DFT results

## Pb₂TiSe₂S₂ (space group Fmm2)
PET-OMat-S (machine-learned potential) results
volume: 31.4 Å³ per atom

## 2H-stannic sulfide, +1.6% (101̄0) biaxial strain, out-of-plane dimension fixed
HSE06+D3 results
lowest optical phonon at the zone centre (negative if imaginary): 200.4 cm⁻¹